Formula & Functional & Remark & Log10 of the forward rate constant in s⁻¹ (200 °C) & Log10 of the forward rate constant in s⁻¹ (300 °C) & Log10 of the forward rate constant in s⁻¹ (400 °C) & Log10 of the backward rate constant in s⁻¹ (300 °C, per site at unit coverages) \\
\hline
the reaction CH2* → CH* + H* on Al/Rh-terminated RhAl(110) & harmonic transition-state theory on optB88-vdW//rev-vdW-DF2 & the same calculation in rev-vdW-DF2 missed its lab check on barriers & 7.2 & 8.2 & 9.0 & 7.0 \\
CH$_2$C(O)CHCHC(CC)CC* dissociation to CH$_2$C(O)CHCC(CC)CC* + H* at the (10$\bar{1}$1) surface of ruthenium & harmonic transition-state theory on rev-vdW-DF2 & this method missed its lab check on barriers & 5.0 & 6.5 & 7.6 & 5.7 \\